DFT-r2SCAN predicts that Y₃Si (R3̄m) has a D(E) averaged from about 0.2 eV below to about 0.2 eV above EF of 1.709 states/eV per atom and a mean Fermi velocity ⟨vF⟩ of 2.186 10⁵ m/s. AM05 gives Cu₃Ni₃Sc₂ (R32) a D(E) averaged from about 0.2 eV below to about 0.2 eV above EF of 0.590 states/eV per atom. r²SCAN+rVV10 gives AlPtCoTi (F4̄3m) (-2.4% uniaxial strain along [001]) a D(E) averaged from about 0.2 eV below to about 0.2 eV above EF of 0.200 states/eV per atom, a mean Fermi velocity ⟨vF⟩ of 2.834 10⁵ m/s, a spin polarization ratio near the Fermi energy of 80.30 %, a maximum atom-resolved spin moment of 1.676 μ_B, an E(ε) − E(0) of 4.060 meV atom⁻¹ and a tension-positive uniaxial stress of -3.877 GPa. DFT-r2SCAN predicts that CuCoRu₂W₄ (Amm2) (-2% uniaxial strain along [001]) has a D(E) averaged from about 0.2 eV below to about 0.2 eV above EF of 0.651 states/eV per atom and a tension-positive uniaxial stress of -6.348 GPa. TASK predicts that SrNiCuZn (R3m) has a D(E) averaged from about 0.2 eV below to about 0.2 eV above EF of 0.391 states/eV per atom and a mean Fermi velocity ⟨vF⟩ of 5.719 10⁵ m/s. optB88-vdW predicts that Ni₂YB₂ (Fddd) has a D(E) averaged from about 0.2 eV below to about 0.2 eV above EF of 0.556 states/eV per atom. DFT-PBEsol gives Ni₂VSi (P2₁/m) (at 10 GPa) a D(E) averaged from about 0.2 eV below to about 0.2 eV above EF of 0.671 states/eV per atom. r²SCAN+rVV10 gives Hf₂TaC₂ (R3̄m) (on the lattice of TaV2C2) a D(E) averaged from about 0.2 eV below to about 0.2 eV above EF of 0.371 states/eV per atom. DFT-r2SCAN predicts that Zn₂Au₂Sr (P4/nmm) (remark: doubtful) has a D(E) averaged from about 0.2 eV below to about 0.2 eV above EF of 0.432 states/eV per atom, a modulus of rigidity (Hill average) of 13.99 GPa, a Young's modulus E in the Hill approximation of 39.50 GPa, a Hill-averaged Poisson ratio of 0.412, a polycrystalline longitudinal sound velocity of 3.122 km s⁻¹ and a transverse wave speed cT in a polycrystalline solid of 1.209 km s⁻¹. rSCAN predicts that C40 niobium disilicide (P6₂22) has a D(E) averaged from about 0.2 eV below to about 0.2 eV above EF of 0.353 states/eV per atom. DFT-r2SCAN gives Al₃Rh₄Mg (Cmmm) (+1.5% biaxial strain in the (001) plane) a D(E) averaged from about 0.2 eV below to about 0.2 eV above EF of 0.177 states/eV per atom, an E(ε) − E(0) of 6.687 meV atom⁻¹ and a mean biaxial stress (tension positive) of 5.357 GPa. vdW-DF-cx predicts that Mo₂Si (I4/mcm) has a D(E) averaged from about 0.2 eV below to about 0.2 eV above EF of 0.756 states/eV per atom. DFT-HSE06 gives MoNb₃C₄ (R3̄m) a D(E) averaged from about 0.2 eV below to about 0.2 eV above EF of 0.308 states/eV per atom. DFT-r2SCAN gives Ti₂Ta (Cmmm) a D(E) averaged from about 0.2 eV below to about 0.2 eV above EF of 1.982 states/eV per atom. DFT-PBEsol predicts that SnHf₂O (Cc) (remark: doubtful: it relaxed to a cell whose proportions differ from the given one's by over 8%) has a D(E) averaged from about 0.2 eV below to about 0.2 eV above EF of 0.277 states/eV per atom, a modulus of rigidity (Hill average) of 49.59 GPa, a Young's modulus E in the Hill approximation of 132.7 GPa, a Hill-averaged Poisson ratio of 0.338, a polycrystalline longitudinal sound velocity of 4.205 km s⁻¹ and a transverse wave speed cT in a polycrystalline solid of 2.081 km s⁻¹. DFT-r2SCAN predicts that LaPd4Al (Cmmm) has a D(E) averaged from about 0.2 eV below to about 0.2 eV above EF of 0.301 states/eV per atom, a modulus of rigidity (Hill average) of 45.01 GPa, a Young's modulus E in the Hill approximation of 121.3 GPa, a Hill-averaged Poisson ratio of 0.347, a polycrystalline longitudinal sound velocity of 4.625 km s⁻¹ and a transverse wave speed cT in a polycrystalline solid of 2.237 km s⁻¹. r²SCAN+D3(BJ) predicts that Zn₄CuAg (C2/m) (-4.5% biaxial strain in the (100) plane) has a D(E) averaged from about 0.2 eV below to about 0.2 eV above EF of 0.194 states/eV per atom and a mean biaxial stress (tension positive) of -4.978 GPa. WC gives TiVN2 (R-3m) (-2.4% uniaxial strain along [11-20]) a D(E) averaged from about 0.2 eV below to about 0.2 eV above EF of 0.535 states/eV per atom and a mean Fermi velocity ⟨vF⟩ of 4.840 10⁵ m/s. DFT-r2SCAN predicts that BaCuZn2 (Cmcm) (+1.5% uniaxial strain along [100]) has a D(E) averaged from about 0.2 eV below to about 0.2 eV above EF of 0.483 states/eV per atom, an E(ε) − E(0) of 1.224 meV atom⁻¹ and a tension-positive uniaxial stress of 0.855 GPa. HSE12s predicts that CrMo₈ (I4/mmm) (-1% biaxial strain in the (001) plane) has a D(E) averaged from about 0.2 eV below to about 0.2 eV above EF of 0.440 states/eV per atom. DFT-r2SCAN predicts that ZnPd₂Ag (Fm3̄m) (started as I4/mmm) has a D(E) averaged from about 0.2 eV below to about 0.2 eV above EF of 0.193 states/eV per atom, a mean Fermi velocity ⟨vF⟩ of 9.426 10⁵ m/s, a modulus of rigidity (Hill average) of 26.03 GPa, a Young's modulus E in the Hill approximation of 73.78 GPa, a second-order elastic constant C11 of 156.9 GPa and a second-order elastic constant C12 of 143.8 GPa. rSCAN gives vanadium disulfide (P4₂/mnm) (+2.25% shear strain between [001] and [110]) a D(E) averaged from about 0.2 eV below to about 0.2 eV above EF of 0.831 states/eV per atom. DFT-r2SCAN gives PdPt₆Fe (Pmm2) a D(E) averaged from about 0.2 eV below to about 0.2 eV above EF of 1.111 states/eV per atom, a spin polarization ratio near the Fermi energy of -17.19 % and a maximum atom-resolved spin moment of 3.433 μ_B. WC predicts that PbCuSc (P6̄2m) has a D(E) averaged from about 0.2 eV below to about 0.2 eV above EF of 0.205 states/eV per atom.